formula	space group	case	method	remark	result
isolated Li⁰–Tl⁰ atom pair	-	lowest state found, head-on (180° c.m. scattering), c.m. energies	scalar-relativistic r²SCAN	not checked against measurements	distance of closest approach (at 300 eV) 0.560 Å; distance of closest approach (at 1000 eV) 0.3641 Å; distance of closest approach (at 3000 eV) 0.2269 Å
orthorhombic HfO$_2$(100) film on an amorphous SiO$_2$ substrate	-	Hf atom (bonded to 7 O at 2.04 to 2.23 Å; 6.3 Å into the orthorhombic HfO2 from the interface) in a stack	PBEsol ΔSCF on HSE06 geometries	atoms' shifts narrowly missed their lab check; one small model of the interface; the frozen core made Hf's shifts 21% too large in test molecules	core-level Hf 4f binding-energy shift (relative to the mean line inside the orthorhombic HfO2) -0.01 eV; initial-state part of the Hf 4f shift (relative to the mean line inside the orthorhombic HfO2) 0.00 eV; final-state (screening) part of the Hf 4f shift (relative to the mean line inside the orthorhombic HfO2) -0.01 eV
isolated B⁰–Cs⁰ atom pair	-	lowest state found, head-on (180° c.m. scattering), c.m. energies	scalar-relativistic r²SCAN	not checked against measurements; the basis may hold a barely bound electron too tightly	distance of closest approach (at 1000 eV) 0.4155 Å
the reaction Rh(CH2CHCH2)(CO)2* → Rh(CO)2* + CH2CHCH2* on Si-terminated MnP-type RhSi(011) (axes b < a < c)	-	-	rev-vdW-DF2	-	Rh-C distance in the transition state (breaking bond) 2.67 Å; magnitude of the transition state's imaginary frequency (rigid slab) 40 cm-1; net Bader charge on the adsorbate in the transition state -0.96 e; zero-point correction to the forward barrier -0.03 eV
an isolated pair of neutral I and Cs atoms	-	lowest electronic state found, relative to the separate atoms	scalar-relativistic MP2	not checked against measurements	interaction energy (0.8 Å apart) 821.6 eV; interaction energy (0.9 Å apart) 533.1 eV; interaction energy (1 Å apart) 351.9 eV; interaction energy (1.1 Å apart) 239.8 eV; interaction energy (1.2 Å apart) 167.7 eV; interaction energy (1.3 Å apart) 119.6 eV
isolated Co adatom on Cu(100) under 3% biaxial tensile strain	-	-	r²SCAN+rVV10	-	distance to the nearest Cu atom (at the easiest hop's saddle) 2.30 Å; height above the clean surface's outermost atom (at the easiest hop's saddle) 1.74 Å; Bader charge (at the easiest hop's saddle) 0.16 e; magnitude of its Hirshfeld spin moment (at the easiest hop's saddle) 2.15 μB
4-layer stack of InSe in AbbA CaaC AccA CbbC stacking	-	site letters run upward through the stack, cations lowercase and anions uppercase	r²SCAN+rVV10	not checked against measurements	valence band maximum relative to the vacuum above (at 0.11 of the way from Γ to K) -5.729 eV; share of the valence band maximum on layer 1 from the bottom 15 %; share of the valence band maximum on layer 2 from the bottom 35 %; share of the valence band maximum on layer 3 from the bottom 35 %; share of the valence band maximum on layer 4 from the bottom 15 %; conduction band minimum relative to the vacuum above (at Γ) -4.542 eV
unfunctionalized Cu$_2$O(111)	-	ordered monolayer of the thiol C6HF5S (R-SH → RS* + H*, R = pentafluorophenyl, H* on a surface anion), coverage 3.23 molecules nm⁻², 2 per surface cell	rev-vdW-DF2	this kind of calculation missed its lab check; such changes were mostly too negative; a non-stoichiometric surface may be more stable; the molecules pull a cation off the surface, and may etch it	change in work function on coating (the step in the vacuum level, with no band bending) 0.09 eV
gaseous MeCpH	-	MeCpH: 1-methylcyclopentadiene	PBE0-D3(BJ)	-	shortest C-H distance 1.080 Å; longest C-H distance 1.10 Å; shortest C-C distance 1.340 Å; longest C-C distance 1.50 Å
clean (100)-oriented TiN surface	-	surface Ti atom (bonded to 5 N, and to O of the adsorbate; 0.2 Å above the adsorbate-free surface's top heavy atom) beside intact adsorbed MeCHO, θ = 0.86 nm⁻²	RPBE ΔSCF on r²SCAN+rVV10 geometries	its lab check passed, but had no case like this	core-level Ti 2p3/2 binding-energy shift (relative to the substrate's own line) 0.66 eV
ZnEt2 adsorbed on a free sheet of graphene	-	coverage 0.77 per nm², intact	r²SCAN+rVV10	not checked against measurements	adsorption energy (negative if bound) -0.50 eV
alpha-SnO	P4/nmm	substitutional zirconium on the tin site	DD-RSH-CAM	a charge may not be stable; a further charge may be stable; this method missed its lab check	highest stable charge 2 e; lowest stable charge 0.00 e
clean Ge$_{0.875}$Sn$_{0.125}$(001)-(2×1) at the in-plane lattice constant of Ge (−1.9% strain)	-	reaction BH3(g) → BH2* + H* (dissociative adsorption) at the two atoms of one dimer (bare Ge and bare Ge), in-plane supercell area 2.56 nm²	r²SCAN+rVV10	one random arrangement of the alloy; other bonds change too	length of the new B-Ge bond in the product 1.99 Å; length of the new H-Ge bond in the product 1.55 Å
IrAl	Pm$\bar{3}$m	freestanding (111) thin film (t = 3.03 nm), 35 atomic planes, both outermost planes Al, [10$\bar{1}$] transport at 300 K	PBEsol + non-self-consistent spin-orbit coupling on rescaled r²SCAN geometries	not checked against measurements	ballistic conductance per width (Fermi level shifted by -0.2 eV) 12.1 G₀/nm; ballistic conductance per width (Fermi level shifted by -0.1 eV) 11.9 G₀/nm; ballistic conductance per width (Fermi level shifted by +0.1 eV) 11.3 G₀/nm; ballistic conductance per width (Fermi level shifted by +0.2 eV) 11.9 G₀/nm
amorphous HfO$_2$ surface with an OH density of 6.7 nm⁻²	-	reaction O-H* + HfCp2Cl2 → O-Hf(C5H5)2Cl* + HCl (HfCp2Cl2 = dichlorobis(cyclopentadienyl)hafnium) at a full inhibitor layer of aniline (bound by aniline + OH* → C6H6N* + H2O; 4.2 per nm²), less one molecule per cell,, supercell area 1.19 nm², p$_{gas}$ = 10 Pa	transition-state theory on optB88-vdW//r²SCAN+rVV10	not checked against measurements; from a constrained structure, not a true saddle; one patch of a glass that a learned potential made; with estimated vibrations	log10 of the rate constant of the reaction from the adsorbed state in s⁻¹ (250 °C) -1.8
reaction of [Zr(OH)$_4$(H$_2$O)$_2$] with C$_{10}$H$_{16}$N$_2$O$_8$ in water to give [Zr(C$_{10}$H$_{12}$N$_2$O$_8$)(H$_2$O)$_2$] and 4 H$_2$O	-	ligand, in any protonation state: ethylenediaminetetraacetate	PBE0-D3(BJ)/SMD//B3LYP-D4 with 12 explicit outer waters	not checked against measurements, and ωB97M-V/SMD's mean absolute error on binding constants is 1.8 log units	log10 of the equilibrium constant at 25 °C 28.5